NaMg$_{2}$PBr$_{2}$ (P-3m1) by G₀W₀@r2SCAN, before the exciton -> computed band gap by G0W0, before the exciton 4.04 eV
CdSnSeBr$_{2}$ (Cmcm) by G₀W₀@r2SCAN, before the exciton -> computed band gap by G0W0, before the exciton 3.28 eV
Li$_{3}$Sc$_{3}$Te$_{2}$O$_{12}$ (R3) by G₀W₀@r2SCAN, before the exciton -> computed band gap by G0W0, before the exciton 6.21 eV
SrBe3O4 (P-62c) by G₀W₀@r2SCAN, before the exciton -> computed band gap by G0W0, before the exciton 6.78 eV